Computed values

We ran PBEsol on Ca3SeC3 [Cmmm] and found that its V/N is 20.5 Å3/atom. We ran PBEsol on Sc3Gd3TeO12 [R3] and found that its ΔHf is -3.12 eV atom⁻¹.